| crystal | case | method | remark | result |
|---|---|---|---|---|
| amorphous InGaZnO4 | O atom (bonded to 1 Ga and 3 Zn at 1.84 to 2.22 Å), defect-free, melt-quenched sample 5 | r²SCAN | such values missed their lab check; a learned potential made the glass | ¹⁷O QCC (C_Q) -2.28 MHz; quadrupole asymmetry parameter η 0.30 |
| amorphous mixed oxide of indium, gallium and zinc in the atomic proportions 5:1:3 | O atom (bonded to 3 In and 1 Zn; 2.72 Å from the defect) at an O vacancy (charge 0; the missing O was bonded to 2 In, 1 Ga and 1 Zn; nearest metals In at 1.6 Å, In at 2.0 Å, Zn at 2.5 Å, Ga at 2.8 Å and Zn at 3.6 Å) | HSE06 on r2SCAN geometries | such values missed their lab check; a learned potential made the glass | ¹⁷O QCC (C_Q) -2.36 MHz |